| crystal | symmetry | system | functional | remark | result |
|---|---|---|---|---|---|
| MoC | No. 187 | titanium interstitial migration | r2SCAN | - | Q_B(Ti, TS) from Bader charge analysis 0.89 e; μ(Ti) at the transition state 0 Bohr magnetons; relaxation volume ΔV_rel at the transition state 18.9 Å³; minimum Ti-C distance at the transition state 1.96 angstrom; minimum Ti-Mo distance at the transition state 2.24 angstrom |
| bare TiO2 anatase (101) surface | - | surface Ti atom (bonded to 5 O, and to C of the adsorbate; 0.8 Å below the adsorbate-free surface's top heavy atom) beside intact adsorbed CO, adsorbed at an areal density of 0.86/nm² | r2SCAN on r2SCAN+rVV10 geometries | - | Bader atomic charge q(Ti) in the electronic ground state 2.27 e; Bader charge on core-ionised Ti, counting the hole's positive charge 2.08 e |
| 2H-MoS2 | - | Vac_S–Ti_Mo pair, 2H polytype, at the measured lattice, charge -2, atom: Ti with 5 S at 2.37 to 2.39 Å, part of the defect | r2SCAN | the vacancy's electrons may be shared out unevenly | ground-state q_Bader(Ti) 1.53 e |
| monoclinic ZrO2 | P21/c | F on O's site next to Ti on Zr's site, charge +1, on the O site with 3 Zr at 2.05 to 2.16 Å, atom: Ti with 6 O at 1.88 to 2.29 Å and 1 F at 2.14 Å, part of the defect | r2SCAN | - | ground-state q_Bader(Ti) 2.32 e |
| clean C54 TiSi2(001) surface | - | surface Ti atom (bonded to 8 Si, and to O and C of the adsorbate; level with the adsorbate-free surface's top heavy atom) beside reacted W(CO)6 (split into C6O5W (on Si and Ti) and O (on Si and Ti)), adsorbed at an areal density of 0.64/nm² | r2SCAN on r2SCAN+rVV10 geometries | the thin slab distorts; the surface is metastable, as it has a lower form; other products may be lower | Bader atomic charge q(Ti) in the electronic ground state 1.35 e; Bader charge on core-ionised Ti, counting the hole's positive charge 0.95 e |
| IrAl | Pm-3m | Ti migration by the vacancy mechanism, on Al's site, paired with a vacancy of Al | r2SCAN | - | Q_B(Ti, TS) from Bader charge analysis 1.54 e; μ(Ti) at the transition state 0 Bohr magnetons; relaxation volume ΔV_rel at the transition state 3.5 Å³; minimum Ti-Ir distance at the transition state 2.31 angstrom |
| hydroxylated monoclinic HfO2(-111), with 2.3 terminal OH and 2.3 bridging OH per nm² | - | Ti atom (bonded to 4 F, and to 2 O of the surface) of intact adsorbed TiF4, coverage 0.76 per nm² | r2SCAN on r2SCAN+rVV10 geometries | less sure, as electrons probably drifted into a level that the hole pulls down | Bader charge on core-ionised Ti, counting the hole's positive charge 2.22 e; core-hole-induced increase in the adsorbate's Bader electron count (overestimates CT) 0.70 |
| bare TiN(100) surface | - | surface Ti atom (bonded to 5 N, and to Cl of the adsorbate; level with the adsorbate-free surface's top heavy atom; one of 3 alike) beside intact adsorbed InCl3, adsorbed at an areal density of 0.86/nm² | r2SCAN on r2SCAN+rVV10 geometries | partly dissociated, with a bond stretched by over 18% | Bader atomic charge q(Ti) in the electronic ground state 1.91 e; Bader charge on core-ionised Ti, counting the hole's positive charge 1.53 e; full span of initial-state Ti 2p3/2 XPS shifts within the set of like atoms (highest − lowest) 0.06 eV |